Calculated properties

formula, symmetry, case, theory, remark, result, lab value
titanium monoselenide, -, "(112̄0)-oriented film, roughly 8 Å in thickness, outermost Se sites occupied by Te", r2SCAN, -, E_vac − EF 4.11 eV, -
K3TiNb2O9, P-3m1, "neutral K vacancy (site 1 of 2), 30-atom cell, from the pure elements", PBEsol, -, formation energy 4.66 eV, -
N₂NbV, #187, "B(N) defect (next to 6 V), sublattice concentration 1/24", rVV10, -, electronic density of states near the Fermi level (within about 0.4 eV) 0.395 states/eV per atom, -
Pd₂PtSc₄Zn, #166, "Lu(Sc) defect (14-fold site), sublattice concentration 1/16", PBEsol, -, substitutional energy 0.04 eV, -
AlLa₃Zn₂(110) slab, #123, slab thickness = 10.4 Å, PBEsol, -, electronic density of states near the Fermi level (within about 0.2 eV) 0.892 states/eV per atom, -
As2Se3, P-3m1, "sheet, 3 layers", rVV10, -, cleaving energy 0.40 J/m^2, -
CuIrMg₃Y₃Zn, #143, -, LDA, -, electronic density of states near the Fermi level (within about 0.4 eV) 0.787 states/eV per atom, -
Bi₄InSe₇, #164, "neutral V(Bi) defect (site 1 of 2), 36-atom supercell", HSE06+D3(BJ), "doubtful: the average over energy may be far from the value at the Fermi level itself, and can even change the other way", electronic density of states near the Fermi level (within about 0.4 eV) 0.041 states/eV per atom, -
Au₂InSr, #194, "neutral In(Au) defect, 32-atom host supercell, chemical potentials taken from the elemental phases", r2SCAN, -, formation energy 0.39 eV, -
Ag₅Ca₂Zn₂, #123, "neutral Zn(Ca) defect (12-fold site), 36-atom supercell", r2SCAN+SOC, -, electronic density of states near the Fermi level (within about 0.4 eV) 0.354 states/eV per atom, -
pyrite-type lead dioxide, #205, "Zn(Pb) defect, 25% Zn doping", MS0, "doubtful: the moment doesn't fit the electron count, so bands are partly filled on this k-mesh", net μ_spin per cell 2.112 Bohr magnetons; maximum spin magnetic moment on a single atom 0.314 Bohr magnetons, -
TiTa3V8, P3m1, "neutral Ta vacancy (next to 1 Ta, 3 Ti and 12 V), 36-atom cell", vdW-DF3-opt2, -, electronic density of states near the Fermi level (within about 0.4 eV) 1.238 states/eV per atom, -
PdGa5, I4/mcm, -, r2SCAN, -, lattice parameter a 6.433 Å; lattice parameter c 9.929 Å, "a = 6.448, c = 10.003 Å (Ga5Pd type)"
In2TaNbN4, P-6m2, "C substituting for N (next to 3 In and 3 Nb), 25% C", WC, -, electronic density of states near the Fermi level (within about 0.4 eV) 0.370 states/eV per atom, -
AgAlPdPt, #99, "neutral Pt(Al) defect, 32-atom host supercell, chemical potentials taken from the elemental phases", HSE06, doubtful: it includes the strain energy of another functional's geometry, formation energy 2.37 eV, -
Ca₂SrZn₃(110) slab, #123, slab thickness = 5.2 Å, BLYP, -, electronic density of states near the Fermi level (within about 0.2 eV) 0.583 states/eV per atom, -
Cl₃FrTl, #148, "In(Tl) defect (site 1 of 2), sublattice concentration 1/6", DSH, -, theoretical largest gap near EF 2.710 eV; theoretical HOMO-LUMO gap 2.710 eV, -
AgCNO, #11, "Cl(O) defect, sublattice concentration 1/8", optB88-vdW, doubtful: it includes the strain energy of another functional's geometry, substitutional energy 0.40 eV, -
Pd₅V₂, #15, -, PET-OMat-S (machine-learned potential), -, volume 14.8 Å3/atom, -
chalcopyrite Sb₂SiZn(110) slab, -, slab thickness = 12.8 Å, PBEsol, -, electron affinity 4.51 eV, -
ZnPo, F-43m, "neutral Zn vacancy, 32-atom cell, Po-rich", BEEF-vdW, doubtful: it includes the strain energy of another functional's geometry, formation energy 0.87 eV, -
Al3B2P4As, Cm, -, HSE06, -, lattice parameter a 12.18 Å; unit cell dimension b 3.574 Å; lattice parameter c 8.906 Å; mass per unit volume 2.954 g/cm3; average nearest-neighbor distance ⟨dNN⟩ 2.111 Å; conventional unit-cell parameter β 119.1 deg, -
PtS₅SeSn₂, -, "neutral V(Sn) defect (next to 5 S and 1 Se) in a sheet, 27-atom supercell", HSE06, -, "thickness t measured between outermost atomic centres 3.102 Å; avg. 1NN radial relaxation around the defect (+ outward, − inward) -0.304 Å; largest host-atom relaxation distance 2.108 Å", -
Rh₃W, #194, "Ir(Rh) defect, sublattice concentration 1/18", LDA, "doubtful: the average over energy may be far from the value at the Fermi level itself, and can even change the other way", electronic density of states near the Fermi level (within about 0.4 eV) 0.711 states/eV per atom, -
AlIn₂NP₂, #1, "S(N) defect (next to 4 In), sublattice concentration 1/4", HSE06, -, theoretical HOMO-LUMO gap 0.000 eV, -
AuNiSb, #216, "Hg(Au) defect, sublattice concentration 1/8", rev-vdW-DF2, -, electronic density of states near the Fermi level (within about 0.4 eV) 0.548 states/eV per atom, -
9R-barium germanate, #166, -, AM05, doubtful: it includes the strain energy of another functional's geometry, heat of formation -2.19 eV per atom, -
GaIn₅Y₆, #65, -, r2SCAN+D3(BJ)-ATM+SOC, -, electronic density of states near the Fermi level (within about 0.4 eV) 0.533 states/eV per atom, -
NiRu₂Y₃, #123, -, PBEsol, -, heat of formation -0.31 eV per atom, -
Au₃Zr(100) slab, #59, slab thickness = 7.2 Å, HISS+SOC, -, electronic density of states near the Fermi level (within about 0.2 eV) 0.611 states/eV per atom, -
Mo₂Ta, #139, "neutral V(Ta) defect, supercell of 27 atoms, under tantalum-rich conditions", optB88-vdW, doubtful: it includes the strain energy of another functional's geometry, formation energy 4.26 eV, -
As₄Te₃, #12, -, rev-vdW-DF2, -, lattice parameter a 6.964 Å; unit cell dimension b 4.031 Å; lattice parameter c 13.17 Å; mass per unit volume 6.233 g/cm3; average nearest-neighbor distance ⟨dNN⟩ 2.804 Å; average distance between As and its 3 nearest neighbours 2.741 Å, -